Simulation summary

MgCdO2 (P-4m2) was studied in DFT-LDA (remark: doubtful: it includes the strain energy of another functional's geometry), where its mixing energy relative to CdO and MgO in the F-43m structure equals -1.937 meV per atom.